Simulation summary

According to LAK on r2SCAN geometries, an O atom (bonded to 3 Ga; 3.55 Å from the defect) (the lower in coupling of 2 such) at interstitial H (charge +1; as a hydroxyl; nearest metals Ga at 2.4 Å, Ga at 2.5 Å, Ga at 2.6 Å, Ga at 2.6 Å and Ga at 2.7 Å) in amorphous Ga2O3 (remark: such values missed their lab check; a learned potential made the glass) has a quadrupole coupling C_Q of ¹⁷O of 5.19 MHz.